Computed values

- L12 Fe₃Ge: revPBE calculated electronic band gap 0.00 eV
- monoclinic CsBi (P2₁/c), under +4.5% shear between [001] and [010]: r²SCAN (remark: doubtful: the cell may not be fully relaxed) calculated electronic band gap 0.49 eV
- tetragonal Ba₂ScBiO₆ (P4/mmm): PBE0 (remark: doubtful: the step to a band edge, which was taken from another method's bands, may not hold here) calculated electronic band gap 0.55 eV
- L12 Mg₃In (Pm3̄m): PBEsol calculated electronic band gap 0.00 eV [measured: band gap = 0 eV (AuCu3 type, a metal, no gap)]
- trigonal ordered SnS₁.₅Se₀.₅ (P3m1): HSE06@PBE calculated electronic band gap 1.44 eV
- orthorhombic CoPb₃S₄ (Cmmm), lattice fixed to that of SnPb₃S₄: PBE calculated electronic band gap 0.00 eV
- BaMg2F6 (P-3m1): PBEsol calculated electronic band gap 5.67 eV
- Ni3Cu3Sn2 (Pmm2): RPBE calculated electronic band gap 0.00 eV